DFT results

formula  space group  case  functional  result
ZrTi2Pt3Si3  P3m1  +1% biaxial strain in the (0001) plane  HSE06 hybrid DFT  relative change in the (0001) interplanar spacing -0.739 %
Ge$_{3}$NbRu$_{4}$  I4/mmm, tetragonal  -  PET-OMat-S (machine-learned potential)  atomic volume 15 A^3/atom
ordered GeSe$_{0.5}$Te$_{0.5}$  Pmn2$_{1}$, orthorhombic  -  DFT-LDA  hole effective mass m$_{h}$* harmonically averaged over directions 0.244 m_e
Sn2Pb2SSe3  P3m1  -  TASK  electron effective mass m* 0.30 m_e